compound	symmetry	case	functional	lowest optical phonon at the zone centre (negative if imaginary) [cm⁻¹]
Ti₂GaN	R-3m	shear strain of +1.5% between the [1-100] and [0001] directions	r2SCAN meta-GGA	129.0